compound  space group  system  theory  remark  result
PuB2C  R-3m  +1.5% biaxial strain in the (10-10) plane  PBEsol  -  DOS near EF (about ±0.4 eV) 1.337 states/eV per atom; spin polarisation in the vicinity of the Fermi level 81.03 %; highest spin moment of any atom 4.322 μ_B; ΔE vs. the undeformed cell 5.702 meV per atom; average in-plane normal stress (+ tensile, − compressive) 5.421 GPa
CaCoNiSiGe  P4mm  -  r2SCAN  -  DOS near EF (about ±0.4 eV) 0.545 states/eV per atom
Pd2AlGe  P21/c  -  r2SCAN+SOC  -  DOS near EF (about ±0.4 eV) 0.250 states/eV per atom
Ni8Sb2P  C2/m  on the lattice of Ni8As2P  PBEsol  -  DOS near EF (about ±0.4 eV) 0.534 states/eV per atom
CrTi2NbN4  Cm  spins parallel  OFR2  -  DOS near EF (about ±0.4 eV) 0.401 states/eV per atom; spin polarisation in the vicinity of the Fermi level -5.18 %; highest spin moment of any atom 2.296 μ_B
L12 lanthanum tristannide  -  -  r2SCAN+SOC  -  DOS near EF (about ±0.4 eV) 0.536 states/eV per atom
Y2Al3GaN6  P4mm  at 5 GPa  LDA  -  DOS near EF (about ±0.4 eV) 0.060 states/eV per atom
SnGeSeTe3  Cmc2_1  -  LDA  -  DOS near EF (about ±0.4 eV) 0.355 states/eV per atom
yttrium diboride  P6/mmm  on the lattice of NpB2  PBEsol  -  DOS near EF (about ±0.4 eV) 0.488 states/eV per atom; isotropic shear modulus μ (Hill approximation) 158.1 GPa; VRH-averaged elastic modulus E 389.7 GPa; elastic stiffness c11 440.1 GPa; elastic stiffness c12 156.9 GPa; elastic stiffness c13 150.3 GPa
LaCuSb  P6_3/mmc  -  r2SCAN  -  DOS near EF (about ±0.4 eV) 0.168 states/eV per atom
FePt6Ag  I4/mmm  -  PBEsol  -  DOS near EF (about ±0.4 eV) 1.017 states/eV per atom; highest spin moment of any atom 3.172 μ_B
LaYIr2Zn  Pmmn  at 3 GPa  PBEsol  -  DOS near EF (about ±0.4 eV) 0.576 states/eV per atom
TiV3Cr8  P-4m2  -  LDA  -  DOS near EF (about ±0.4 eV) 1.125 states/eV per atom
Fe2CoMn3  P2/m  -  v2-sregTM  -  DOS near EF (about ±0.4 eV) 1.124 states/eV per atom; highest spin moment of any atom 1.539 μ_B
Co7Ni5  Pmm2  +3% uniaxial strain along [001], other dimensions held  PBEsol  -  DOS near EF (about ±0.4 eV) 1.170 states/eV per atom; spin polarisation in the vicinity of the Fermi level -65.30 %; highest spin moment of any atom 1.727 μ_B; ΔE vs. the undeformed cell 9.507 meV per atom; stress along the uniaxial loading direction (positive for tension) 9.291 GPa
TiMo3As8  Pm  -  MS2  -  DOS near EF (about ±0.4 eV) 0.416 states/eV per atom
Zr3TaPt4Pd8  I4/mmm  -  r2SCAN  -  DOS near EF (about ±0.4 eV) 0.753 states/eV per atom
Al4B2P5Sb  P3m1  -  r2SCAN  doubtful  DOS near EF (about ±0.4 eV) 0.105 states/eV per atom
V2W4C3N3  P3m1  -  LDA  -  DOS near EF (about ±0.4 eV) 0.309 states/eV per atom
ScB2N3  P-6m2  -  r2SCAN  -  DOS near EF (about ±0.4 eV) 0.400 states/eV per atom
Sc2Ni9Ga  P4/mmm  +2.4% biaxial strain in the (001) plane  HSE06  doubtful: the cells may be in different spin or electronic states, so their differences needn't come from the stated change  DOS near EF (about ±0.4 eV) 0.259 states/eV per atom; spin polarisation in the vicinity of the Fermi level -35.22 %; highest spin moment of any atom 0.778 μ_B; ΔE vs. the undeformed cell 3.275 meV per atom; average in-plane normal stress (+ tensile, − compressive) 4.441 GPa
Rh6PdCu  C2/m  -0.75% biaxial strain in the (001) plane  r2SCAN  -  DOS near EF (about ±0.4 eV) 1.272 states/eV per atom; ΔE vs. the undeformed cell 1.976 meV per atom; average in-plane normal stress (+ tensile, − compressive) -3.204 GPa
TiMoGe  Pnma  at 2.5 GPa  LDA  -  DOS near EF (about ±0.4 eV) 0.562 states/eV per atom
TiSn2Te6  R-3  R3 order with 33% unlike pairs  rev-vdW-DF2  -  DOS near EF (about ±0.4 eV) 0.591 states/eV per atom; energy relative to the R-3 ordering with 67% unlike pairs 1.318 meV per atom